DFT results

| formula | symmetry | case | functional | remark | result | experimental value |
|---|---|---|---|---|---|---|
| hexagonal yttrium orthoaluminate | No. 194 | - | PBE | doubtful | E − E(I4/mcm) 24.91 meV atom⁻¹ | - |
| InAs (indium arsenide) | No. 123 | lattice fixed to that of InSb | r2SCAN | doubtful | average Fermi velocity 10.79 10⁵ m/s | - |
| NbVN<sub>2</sub> | No. 156 | - | PET-OMAD-S (machine-learned potential) | - | single-crystal elastic constant C11 250.0 GPa; single-crystal elastic constant C12 205.2 GPa; single-crystal elastic constant C13 214.8 GPa; single-crystal elastic constant C33 404.1 GPa; single-crystal elastic constant C44 -25.65 GPa | - |
| Sc<sub>3</sub>InN<sub>4</sub> | No. 123 | - | GW (G0W0@PBE) | - | calculated minimum vertical band gap 1.220 eV | - |
| Co<sub>4</sub>HfZrSi<sub>4</sub> | No. 65 | +1.5% (001) biaxial strain | PBEsol | - | maximum first-shell bond length around cobalt 2.233 Å; ε<sub>⊥</sub> (normal to the (001) plane) -0.836 % | - |
| AuPb<sub>4</sub> | No. 68 | input structure: Ccce (No. 68) | MS2 | - | enthalpy of formation -0.04 eV atom⁻¹ | - |
| PbSi5N8 | Pm | - | HSE06@PBE | - | calculated minimum vertical band gap 3.019 eV | - |
| Sr<sub>2</sub>ZrTiO<sub>6</sub> | No. 225 | - | HSE06 | - | calculated energy band gap 3.96 eV | - |
| BaSrZr<sub>2</sub>O<sub>6</sub> | No. 38 | - | HSE06@PBE | - | calculated minimum vertical band gap 5.419 eV | - |
| K<sub>4</sub>ZnP<sub>2</sub> | No. 166 | +4.5% (0001) biaxial strain, out-of-plane dimension fixed | PBEsol | - | average nearest-neighbor distance 2.850 Å; shortest bond length from Zn to its first coordination sphere 2.204 Å; maximum first-shell bond length around zinc 2.204 Å | - |
| PtSe<sub>2</sub> (platinum diselenide) | - | two-dimensional crystal, lattice fixed to that of HfSe<sub>2</sub> | r2SCAN | - | ionization potential 6.00 eV | - |
| ZrWS<sub>4</sub> | No. 187 | - | GFN1-xTB (tight binding) | doubtful: it relaxed to a cell whose proportions differ from the given one's by over 8% | atomic volume 19.0 Å³/atom | - |
| Sc<sub>2</sub>In<sub>2</sub>SeTe<sub>5</sub> | - | two-dimensional crystal | PBE | - | calculated minimum vertical band gap 0.359 eV | - |
| CsI (cesium iodide) | No. 221 | lattice fixed to that of TlI | PBE | - | modulus of rigidity (Hill average) 15.26 GPa; aggregate Young's modulus Y (VRH) 39.55 GPa; single-crystal elastic constant C11 46.12 GPa; single-crystal elastic constant C12 25.30 GPa; single-crystal elastic constant C44 19.73 GPa | unstrained CsI (CsCl type, Pm-3m): shear modulus = 7.3 GPa; unstrained CsI (cubic, Pm-3m): Young's modulus = 18 GPa (293 K, polycrystal average from single-crystal data) |
| wurtzite gallium nitride | - | uniaxial strain ∥ [11-20]: +1% | vdW-DF-cx | - | lowest q = 0 optical phonon frequency ν<sub>opt</sub> (minus sign if imaginary) 137.8 cm^-1 | - |
| RuCoSi<sub>4</sub> | No. 166 | at 20 gigapascals | r2SCAN | - | lattice constant a 3.608 Å; lattice parameter c 20.00 Å; density 6.018 g/cm3; average nearest-neighbor distance 2.239 Å; shortest bond length from Co to its first coordination sphere 2.189 Å; maximum first-shell bond length around cobalt 2.245 Å | - |